Simulation summary

[PBEsol] Pb5S2Se3 (space group I4/mmm, no. 139): formation energy = -0.54 eV per atom
[LAK] MgCd4S4Te (space group I-4m2, no. 119), (1 0 0) surface, film thickness 8.6 Å (remark: doubtful: it includes the strain energy of another functional's geometry): surface energy = 0.45 J/m²